Computed values

According to r2SCAN+rVV10, a P atom (bonded to 3 O and C) of intact adsorbed BuPO3H2 on bare (0001)-oriented ruthenium surface (coverage 0.63 per nm²) has a minimum P–O bond length of 1.50 Å, a longest P–O bond of 1.58 Å, a bond length d(P-C) of 1.78 Å and a vertical offset Δz from the highest non-H atom of the pre-adsorption surface of 3.3 Å.